Calculated properties

According to r2SCAN, F-43m InSb containing 4.5×10²⁰ cm⁻³ of P_Sb defects (3.12% of Sb sites) (ordered array of neutral impurities with -43m local symmetry, at the pure host's r2SCAN+rVV10 lattice parameters) (remark: not checked against measurements) has an average first-shell distance around phosphorus of 2.616 angstrom, an off-site displacement of the phosphorus atom of 0.00 angstrom and a mean undoped-host bond length at the substitution site of 2.824 angstrom.